SnC (#164); r2SCAN+rVV10; volume: 23.1 Å³ per atom